{"formula": "cubic zirconium vanadate", "sg": "No. 205", "xc": "optB88-vdW", "remark": "doubtful: it includes the strain energy of another functional's geometry", "formation energy from the elements [eV atom⁻¹]": -3.06}
{"formula": "Co4Cu", "sg": "No. 166", "xc": "PBEsol", "formation energy from the elements [eV atom⁻¹]": 0.06}
{"formula": "Y3Au2Al7", "sg": "No. 166", "xc": "MS-B86bl", "formation energy from the elements [eV atom⁻¹]": -0.66}
{"formula": "Au4Cu", "sg": "I4/mmm", "xc": "HSE06", "remark": "doubtful: it includes the strain energy of another functional's geometry", "formation energy from the elements [eV atom⁻¹]": -0.03}
{"formula": "TaNb3Cr3", "sg": "No. 183", "xc": "HSE06", "formation energy from the elements [eV atom⁻¹]": 0.48}
{"formula": "YScSn", "sg": "No. 129", "xc": "r²SCAN", "formation energy from the elements [eV atom⁻¹]": -0.78}
{"formula": "Sr6ZrO8", "sg": "No. 225", "xc": "SOGGA11", "formation energy from the elements [eV atom⁻¹]": -2.43}
{"formula": "In2Al2GaP4As", "sg": "Imm2", "xc": "r²SCAN", "formation energy from the elements [eV atom⁻¹]": -0.53}
{"formula": "Na2GaAlO4", "sg": "No. 82", "xc": "RPA@r2SCAN", "remark": "doubtful: it includes the strain energy of another functional's geometry", "formation energy from the elements [eV atom⁻¹]": -2.50}
{"formula": "Rb2WClI4Br", "sg": "No. 107", "xc": "HSE06", "remark": "doubtful: it includes the strain energy of another functional's geometry", "formation energy from the elements [eV atom⁻¹]": -0.98}
{"formula": "titanium dioxide-II", "sg": "No. 60", "lab value": "TiO2 (rutile, P42/mnm): formation enthalpy = -945 kJ/mol (298.15 K)", "xc": "vdW-DF-cx", "remark": "doubtful: it includes the strain energy of another functional's geometry", "formation energy from the elements [eV atom⁻¹]": -3.34}
{"formula": "Pt2Au", "sg": "No. 139", "xc": "optB88-vdW", "remark": "doubtful: it includes the strain energy of another functional's geometry", "formation energy from the elements [eV atom⁻¹]": 0.06}